Calculations on a Ga atom (bonded to 4 O; 3.96 Å from the defect) at interstitial H (charge -1; as a hydroxyl; nearest metals Zn at 2.2 Å, Zn at 2.3 Å, Ga at 2.4 Å, Ga at 2.5 Å and Zn at 2.6 Å) in amorphous Ga-Zn-O with Ga:Zn = 1:1 with DFT-r2SCAN (remark: such values missed their lab check; a learned potential made the glass; metals trap two of the electrons; includes a lasting rearrangement of the glass) yield a ⁷¹Ga C_Q of -13.2 MHz and an asymmetry parameter of the nuclear quadrupole interaction of 0.76.
With rev-vdW-DF2, we obtain for adsorbed CNH on Al/Ru-terminated RuAl(110) an adsorbate net charge from Bader charge analysis of -0.58 e, a work function change upon adsorption at one adsorbate per 1.01 nm² of -0.44 eV and a highest unscaled harmonic adsorbate frequency ω_max of 3453 cm^-1.